[transition-state theory on r2SCAN+rVV10 with PBEsol's prefactor] single Cu adatom at an A-type step on Cu(111) with W in every other edge site (remark: this method missed its lab check on barriers; the slab's magnetism may be an artefact; the added element's arrangement is assumed): rate per path of descending the step by a hop (25 °C) = 6.5e+06 s⁻¹, rate per path of descending the step by a hop (100 °C) = 8.6e+07 s⁻¹, rate per path of descending the step by a hop (250 °C) = 1.6e+09 s⁻¹, rate per path of descending the step by a hop (400 °C) = 8.3e+09 s⁻¹
[transition-state theory on RPBE with PBEsol's prefactor] a single Ru adatom at a B step (with a triangular microfacet), with Ti in every third site of its edge, of Ru(0001) (remark: the same calculation in r2SCAN+rVV10 missed its lab check on barriers; the adatom is metastable, as it's lower once it enters or rearranges the surface; functionals disagree on its spin; the added element's arrangement is assumed): rate per path of descending the step by a hop (25 °C) = 0.00037 s⁻¹, rate per path of descending the step by a hop (100 °C) = 0.57 s⁻¹, rate per path of descending the step by a hop (250 °C) = 2400 s⁻¹, rate per path of descending the step by a hop (400 °C) = 240000 s⁻¹
[transition-state theory on RPBE with PBEsol's prefactor] single Rh adatom at a B-type step on Rh(111) with Ru in every other edge site (remark: the same calculation in r2SCAN+rVV10 missed its lab check on barriers; the added element's arrangement is assumed): rate per path of descending the step by a hop (25 °C) = 3e+08 s⁻¹, rate per path of descending the step by a hop (100 °C) = 1.7e+09 s⁻¹, rate per path of descending the step by a hop (250 °C) = 1.2e+10 s⁻¹, rate per path of descending the step by a hop (400 °C) = 3.6e+10 s⁻¹
[transition-state theory on RPBE with r2SCAN+rVV10's prefactor] isolated Rh adatom at a close-packed step edge of Ir(100) (remark: the same calculation in r2SCAN+rVV10 missed its lab check on barriers): rate per path of descending the step by a hop (25 °C) = 1.3e-08 s⁻¹, rate per path of descending the step by a hop (100 °C) = 0.00016 s⁻¹, rate per path of descending the step by a hop (250 °C) = 7.5 s⁻¹, rate per path of descending the step by a hop (400 °C) = 2900 s⁻¹
[transition-state theory on PBEsol with r2SCAN+rVV10's prefactor] isolated Au adatom at a close-packed step edge of Mo(110) (remark: the same calculation in r2SCAN+rVV10 missed its lab check on barriers): rate per path of descending the step by a hop (25 °C) = 1.7e+06 s⁻¹, rate per path of descending the step by a hop (100 °C) = 2.4e+07 s⁻¹, rate per path of descending the step by a hop (250 °C) = 4.9e+08 s⁻¹, rate per path of descending the step by a hop (400 °C) = 2.6e+09 s⁻¹
[transition-state theory on RPBE with PBEsol's prefactor] lone Pt adatom at a B-type step edge on the Pt(111) surface (remark: the same calculation in r2SCAN+rVV10 missed its lab check on barriers; the program warned about an electronic state): rate per path of descending the step by a hop (25 °C) = 170 s⁻¹, rate per path of descending the step by a hop (100 °C) = 18000 s⁻¹, rate per path of descending the step by a hop (250 °C) = 3.6e+06 s⁻¹, rate per path of descending the step by a hop (400 °C) = 6.9e+07 s⁻¹